{"formula": "clean α-Al2O3(0001) slab", "case": "surface Al atom (bonded to 3 O, and to I of the adsorbate; 0.2 Å above the adsorbate-free surface's top heavy atom) beside intact adsorbed HI, θ = 0.73 nm⁻²", "xc": "r²SCAN ΔSCF on r²SCAN+rVV10 geometries", "remark": "its lab check passed, but had no case like this; its calibration, in a metal, may not carry over; at best metastable, as a reacted form is lower", "core-level Al 2p3/2 binding energy (from the vacuum level of the adsorbate-free surface, calibrated to one measured line) [eV]": 78.68}
{"formula": "hydroxylated monoclinic HfO2(001) surface (7.6 bridging OH/nm²)", "case": "Al atom (in AlCl2; bonded to 2 Cl, and to 3 O of the surface) of the adsorbed product of the step O-H* + AlCl3 → O-AlCl2* + HCl, θ = 0.95 nm⁻²", "xc": "HSE06 ΔSCF on r²SCAN+rVV10 geometries", "remark": "its lab check passed, but had no case like this; its calibration, in a metal, may not carry over; the product may have lower forms", "core-level Al 2p3/2 binding energy (from the vacuum level of the adsorbate-free surface, calibrated to one measured line) [eV]": 79.30}
{"formula": "pristine Al(111)", "case": "surface Al atom (bonded to 9 Al, and to C of the adsorbate; 0.1 Å above the adsorbate-free surface's top heavy atom) beside reacted hexafluorobutadiene (split into 2 × F (on Al) and C4F4 (on Al)), θ = 0.91 nm⁻²", "xc": "RPBE ΔSCF on r²SCAN+rVV10 geometries", "remark": "its lab check passed, but had no case like this; other products may be lower", "core-level Al 2p3/2 binding energy (from the Fermi level, calibrated to one measured line) [eV]": 72.79, "core-level Al 2p3/2 binding-energy shift (relative to the substrate's own line) [eV]": 0.15}
{"formula": "partially F-terminated AlN(0001) (three F to every four top Al atoms)", "case": "surface Al atom (bonded to F and 3 N; 1.7 Å below the adsorbate-free surface's top heavy atom; one of 3 alike) beside intact adsorbed pyridine, θ = 1.00 nm⁻²", "xc": "PBEsol ΔSCF on r²SCAN+rVV10 geometries", "remark": "its lab check passed, but had no case like this; the slab has an unscreened polarization field; the slab's own field lowers the top's lines by roughly 0.55 eV against the substrate's; its calibration, in a metal, may not carry over; a bond of the surface opens", "core-level Al 2p3/2 binding energy (from the vacuum level of the adsorbate-free surface, calibrated to one measured line) [eV]": 79.58}